Computed values

## monoclinic HfO2 [P21/c], interstitial Mo, net spin 2 μB at charge +2 and 1 μB at charge +1, in a metastable form at charge +1
r2SCAN meta-GGA results
remark: the host also self-traps holes; such barriers missed their lab check, and real ones can be far lower
classical hole-capture energy barrier from the crossing of the configuration-coordinate curves, initial charge +1: 1.09 eV
Marcus activation energy for hole capture by the defect in charge state +1: 1.10 eV

## Σ5 (210)[001] symmetric tilt grain boundary in rutile TiO2
HSE06 hybrid DFT results
remark: from thin grains and few k-points, so it can be tenths of an eV off; may depend on the cell's size; a lower structure may exist
calculated band gap: 3.49 eV
highest occupied level relative to the bulk valence band maximum: -0.11 eV
lowest unoccupied level with respect to the bulk conduction band bottom: 0.00 eV

## bare Ru(0001) surface, reaction C4H10N* + H2O → BuNH2 + OH* at a full inhibitor layer of butylamine (bound by BuNH2 → C4H10N* + ½ H2; 2.5 per nm²), 1.57 nm² cell
RPBE//r²SCAN+rVV10 results
remark: r2SCAN+rVV10 missed its lab check on layers' densities and losses; a higher saddle may lie on the way
barrier height measured from the adsorbed state: 0.90 eV
apparent barrier (transition state vs. separated reactants): 0.87 eV

## a-Si3N4 (4.3 NH2/nm², 4.3 NH/nm²) vs. a-SiO2 (4.1 OH/nm²), initial uptake of (1,3-cyclohexadiene)(p-cymene)ruthenium with no inhibitor, precursor at 10 Pa
transition-state theory on optB88-vdW//r²SCAN+rVV10 (no better than guessing on published processes) results
remark: r2SCAN+rVV10 missed its lab check on sticking probabilities; first steps on ideal surfaces, not a film's selectivity; one patch of a glass that a learned potential made; the limits are for a further step that takes 1 s or no time; the slab has a lower form; this approach missed its lab check on selectivity; uptake on Si3N4 may be too low; uptake on SiO2 may be too low
lower-bound log₁₀ uptake-rate ratio, Si3N4/SiO2, at 150 °C: -13.4
lower-bound log₁₀ uptake-rate ratio, Si3N4/SiO2, at 250 °C: -14.5
lower-bound log₁₀ uptake-rate ratio, Si3N4/SiO2, at 350 °C: -14.7
log10 of the Si3N4/SiO2 uptake rate ratio, upper limit, at 150 °C: -4.0
log10 of the Si3N4/SiO2 uptake rate ratio, upper limit, at 250 °C: -0.3
log10 of the Si3N4/SiO2 uptake rate ratio, upper limit, at 350 °C: 1.7

## gaseous MoCp(CO)3, name: tricarbonyl(cyclopentadienyl)molybdenum
ωB97X-D3(BJ) results
minimum stockholder (Hirshfeld) spin population summed over C and O of one carbonyl ligand: 0.03
highest Hirshfeld spin population on one carbonyl ligand: 0.14

## Ar–Sn pair (neutral atoms, isolated), lowest electronic state found, head-on collision, by centre-of-mass energy
scalar-relativistic PBE0 results
remark: not checked against measurements
minimum interatomic separation R_min in a collision at 1000 eV: 0.592 Å
minimum interatomic separation R_min in a collision at 3000 eV: 0.3991 Å

## orthorhombic HfO2 (Pca21, No. 29) with 6.25% of its cations replaced by Y, one (001) cation plane being filled before the adjacent one is started, and 1.56% of its O sites left vacant to balance the charge, stress-free, Hf30Y2O63 cell, single domain, axis 1 the long one and 3 along the polarization as counted from fluorite
DFT-LDA results
remark: not checked against measurements
piezoelectric charge constant d33: -2.7 pm/V
piezoelectric charge constant d31: -0.8 pm/V
piezoelectric charge constant d32: -2.3 pm/V
piezoelectric charge constant d15: -1.0 pm/V
piezoelectric charge constant d24: 7.7 pm/V
d33,f (clamped film, along c): -3.72 pm/V

## cubic aluminum (Al) [Fm-3m, #225], substitutional gallium impurity (Ga_{Al})
RPBE + defect scattering theory results
specific residual resistivity (dilute limit): 0.196 μΩ cm per at.%

## Al3Y [P63/mmc], interstitial Y
r²SCAN + transition-state theory with r²SCAN vibrations results
remark: this method missed its lab check on diffusion in compounds; a lower path may exist
log10 D_defect (cm²/s) at 300 °C, in-plane (⊥ c): -15.1

## bare W(110) surface, reaction C3H7Si* → C3H7* + Si* at a full inhibitor layer of trichloro(propyl)silane (bound by Si(nPr)Cl3 → SiC3H7* + 3 Cl*; 1.3 per nm²), 1.48 nm² cell
r²SCAN+rVV10 results
remark: this method missed its lab check on layers' densities and losses; the products may lie far above their lowest places
reaction energy to the adsorbed products: 1.35 eV

## bare Si(100), with buckled dimers (p(2×2)), surface Si atom (bonded to H and 3 Si; 0.3 Å below the adsorbate-free surface's top heavy atom) beside reacted HI (split into I (on Si) and H (on Si)), coverage 0.85 per nm²
r²SCAN+rVV10 results
remark: other products may be lower
Si-H bond distance: 1.49 Å
smallest bonded Si–Si distance: 2.36 Å
d_max(Si–Si): 2.41 Å

## gaseous Ru(cod), name: (1,5-cyclooctadiene)ruthenium
ωB97M-V//ωB97X-D3(BJ) results
ΔE_relax (cation, neutral geometry → cation geometry): -0.20 eV

## Pt in place of one Ir atom 0.8 Å below the Si-terminated IrSi(011) surface, axes b < a < c
rev-vdW-DF2 results
vertical position of Pt above the clean surface's outermost atoms: -0.66 Å
shift of Pt from its lattice site: 0.21 Å
nearest Pt–Si separation: 2.41 Å
nearest Pt–Ir separation: 2.81 Å
net Bader charge of Pt: -0.95 e
maximum atomic displacement d_max in the host: 0.13 Å

## an adatom of Sc on free-standing monolayer 2H-WSe2
HSE06 hybrid DFT results
remark: the same atoms are lower as another defect; not checked against measurements
binding energy of the free neutral atom to the sheet (positive if bound): 0.76 eV

## gas-phase dissociation Pt(CO)2(SMe2) → Pt(CO)2 + Me2S
PBE0-D3(BJ)//ωB97X-D3(BJ) results
remark: not checked against measurements
bond dissociation energy (BDE) at 0 K: 0.84 eV

## Al,Ga-codoped polar orthorhombic (Pca2_1) Hf0.5Zr0.5O2 with Al on 3.12% and Ga on 3.12% of the cation sites and compensating vacancies on 1.56% of the O sites, stress-free, one quasi-random Hf15Zr15AlGaO63 cell, lowest unconstrained path found for polarization reversal in 32 formula units
r²SCAN+rVV10 results
remark: not checked against measurements
polarization switching barrier: 31.0 meV per formula unit

## O-vacancy defect near the interface of an amorphous Al2O3 film on amorphous InGaZnO4, 1.2 Å into the amorphous Al2O3 from interface 1, at a site bonded to 2 Al + 1 Ga
HSE06 hybrid DFT results
remark: one site in one model; one charge is only metastable; includes a wider rearrangement of the stack; not converged with the cell's size; a lower structure may be missing; this method missed its lab check; includes rebonding
vertical trap level ET − EV(a-InGaZnO4) for charge +1 → +2: 0.65 eV
Franck-Condon relaxation energy in charge state +2 after the vertical transition from +1: 3.43 eV
1D configuration coordinate offset ΔQ, charge states +2/+1: 30.7 amu^½ Å

## bare Mo(110) as against amorphous SiO2 with 4.1 × 10¹⁴ OH/cm², initial uptake of tricarbonyl(trimethylenemethane)ruthenium after the inhibitor (dimethylamino)trimethylsilane (100 Pa; a layer with a one-molecule gap in each cell wherever it stays), precursor at 10 Pa
transition-state theory on optB88-vdW//r²SCAN+rVV10 (no better than guessing on published processes) results
remark: r2SCAN+rVV10 missed its lab check on sticking probabilities; first steps on ideal surfaces, not a film's selectivity; one patch of a glass that a learned potential made; the reference surface relaxed to a lower form; the slab has a lower form; this approach missed its lab check on selectivity; uptake on Mo(110) may be too high; uptake on SiO2 is rough
log10 of the uptake rate ratio of Mo(110) to SiO2 at 150 °C: 15.8

## clean (10-10) surface of GaN following HCl adsorption to a coverage of 3.0 molecules/nm², removal of one surface atom as NH3(g), 0.99 nm² cell
HSE06//r²SCAN+rVV10 results
remark: not checked against measurements; an upper bound
removal energy at the easiest site found, with any ligands taken from the surface: 5.68 eV

## gas-phase dissociative ionization e⁻ + AcOMe → CH3OC(O)CH2⁺ (rearranged) + H + 2 e⁻, parent molecule: methyl acetate
r²SCAN-D4//ωB97X-D3(BJ) results
thermochemical threshold at 0 K: 12.52 eV

## bare CoSi2(111) slab whose topmost trilayer is Si–Co–Si, C atom (bonded to H, 2 C and Co; one of 5 alike) of intact adsorbed CoCp(CO)2, coverage 0.91 per nm²
RPBE ΔSCF on r²SCAN+rVV10 geometries results
remark: its lab check passed, but had no case like this; partly dissociated, with a bond stretched by over 18%
BE(C 1s) relative to the Fermi edge with single-line experimental calibration: 284.62 eV

## pristine TiN(100), reaction Mo(NtBu)2(NMe2)2 → Mo(NtBu)2(NMe2)* + NMe2* (Mo(NtBu)2(NMe2)2 = bis(tert-butylimido)bis(dimethylamido)molybdenum) at a full inhibitor layer of acetylacetone (enol) (bound by Hacac → C5H7O2* + ½ H2; 3.4 per nm²), less one molecule per cell,, 1.78 nm² cell, gas at 10 Pa
transition-state theory on rev-vdW-DF2//r²SCAN+rVV10 results
remark: not checked against measurements; a product has no bond to the surface, and might desorb; an unconfirmed saddle; with estimated vibrations
log10 of the reverse rate constant in s⁻¹ at 250 °C: -4.4

## hydrogenated amorphous carbon with 36 atomic percent hydrogen (simulated as C96H54), reaction C=C + H2O → C(OH)-CH of one molecule with one C=C bond, at one 1.34 Å bond picked for a low transition state, with the attacked C bonded to 3 C, and the double bond's other C to 1 H and 2 C at angles of 116° and 128° to the bond
transition-state theory on r²SCAN+rVV10 results
remark: not checked against measurements; the glass is a bond-switching model; no tunnelling or back reaction
log10(A/s⁻¹) at 900 °C (ZPE term included in A): 13.5

## amorphous SiO2 with 4.1 OH/nm², reaction O-SiH2(NEt2)* → O-SiH3* + EtN=CHMe (β-hydride elimination; following O-H* + SiH2(NEt2)2 → O-SiH2(NEt2)* + HNEt2; the grafted Si is bonded to one O of the surface), 1.45 nm² cell
ωB97M-V//r²SCAN+rVV10 with a CCSD(T) cluster correction results
remark: not checked against measurements; one patch of a glass that a learned potential made
activation barrier: 2.97 eV
barrier for the back reaction of the adsorbed products: 1.63 eV

## crystalline ZnCl2 [Pna21], etch reaction ZnCl2(s) + 2 HCOOH(g) → Zn(HCOO)2(g) + 2 HCl(g)
ωB97M-V//r²SCAN+rVV10 results
remark: only r2SCAN+rVV10 has a lab check's verdict
overall energy of reaction per atom etched: 2.41 eV

## bare C54 TiSi2(001) surface, MoCl5 adsorbed on a full inhibitor layer of acetic acid (bound by AcOH → C2H3O2* + H*; 3.2 per nm²), 1.57 nm² cell
transition-state theory on r²SCAN+rVV10 results
remark: not checked against measurements; the slab has a lower form; with estimated vibrations
kB T² d ln k_des/dT for molecular desorption at 400 °C: 1.68 eV
log10 of the desorption prefactor of the molecularly adsorbed species in s⁻¹ at 400 °C: 19.4
log10 of the rate constant for non-dissociative desorption in s⁻¹ at 250 °C: 3.2
log10 of the rate constant for non-dissociative desorption in s⁻¹ at 400 °C: 6.8
log10 of the rate constant for non-dissociative desorption in s⁻¹ at 550 °C: 9.1

## elementary step RuF2(ads) + H(ads) → RuF(ads) + HF(ads) on CsCl-type RuSi(110) with Ru/Si termination
RPBE//rev-vdW-DF2 results
barrier height from the separately adsorbed reactants: 0.57 eV

## amorphous HfOF2, reaction Hf* + 4 F* + 2 SiCl4(g) → Hf vacancy + HfF2Cl2(g) + 2 SiFCl3(g) at a top Hf atom (originally bonded to 6 F), 1.39 nm² cell
r²SCAN+rVV10 results
remark: this method missed its lab check on which materials etch; one site of one small amorphous model
overall energy of reaction per atom etched: 2.23 eV

## aqueous-phase hydrolysis of the Zr-O linkage by water in the Zr(OH)3-OZr(OH)3 cluster representing ZrO2, 3 further explicit waters, in pure water, hydrolysis
ωB97M-V/SMD//B3LYP-D4 results
remark: this method missed its lab check; includes the metal's uptake of water; the metal may hold too few waters; forms with a further bridge, which can be much lower, were left out
ΔE_elec of the reactant complex vs. separated reactants: -128.3 kJ mol⁻¹
ZPE-uncorrected electronic energy of the Zr–O scission saddle point relative to the separated-reactant limit: -79.3 kJ mol⁻¹
electronic energy of the post-reaction complex with respect to the separated reactants: -79.7 kJ mol⁻¹

## zinc-blende GaAs [F-43m], Be on Ga's site next to interstitial H, charge 0, C3v symmetry, atom: the defect's H, with 1 As and 1 Be as neighbours
r2SCAN meta-GGA results
maximum eigenvalue of the atom's 3×3 on-site Hessian block (all other atoms frozen): 16.2 eV/Å²
on-site force constant along the intermediate principal axis (all other atoms fixed): 0.50 eV/Å²
self-force constant along the softest principal axis with the rest of the lattice frozen: 0.49 eV/Å²
harmonic zero-point energy difference (H minus D): 51 meV

## amorphous mixed oxide of indium, gallium and zinc in the atomic proportions 4:1:1, Ga atom (neighbours O at 1.85, 1.89, 1.90, 1.91 and 2.13 Å; nearest metal Ga at 2.88 Å), defect-free, quenched sample 4
r²SCAN ΔSCF results
remark: not checked against measurements; a learned potential made the glass
Ga 2p core-level binding energy shift relative to the Ga average in the defect-free film: -0.03 eV

## amorphous In-Ga-Zn oxide (In:Ga:Zn = 1:3:2), O atom (bonded to 2 Ga and 1 Zn; to 1 Ga and 2 Zn without the defect; 2.62 Å from the defect) at an O vacancy holding one H (charge -1; as H on metal; the missing O was bonded to 1 In, 1 Ga and 1 Zn; nearest metals Zn at 1.5 Å, Ga at 1.6 Å, In at 2.4 Å, Ga at 3.1 Å and Zn at 3.3 Å)
LAK on r²SCAN geometries results
remark: such values missed their lab check; a learned potential made the glass; the structure isn't a minimum in HSE06; metals trap two of the electrons, and in HSE06 such forms are almost never as stable as charge +1
¹⁷O QCC (C_Q): 5.38 MHz